Q: What does r2SCAN+rVV10 with HSE06 band edges give for Pm-3m ScAl3(100) on top of Pna2_1 BiInO3(110) (remark: this method failed a lab check: a barrier's change between two metals on one substrate)?
A: The Schottky barrier height for holes is 2.72 eV.

Task: estimate the r2SCAN with HSE06 band edges result for Ta3W/ZrO2 (remark: a learned potential made the glass; doubtful).
Answer: Schottky barrier height for holes 3.998 eV

Task: estimate the r2SCAN with hybrid band edges result for Zr0.8Si0.2O1.71N0.19 on top of GaN (remark: a learned potential made the glass).
Answer: hole barrier height 0.541 eV

Q: What does r2SCAN with HSE06 band edges give for crystalline Mo3W/Al2O3, interfacial oxygen 4.5 nm⁻² (remark: a learned potential made the glass; doubtful)?
A: The Schottky barrier height for holes is 3.687 eV.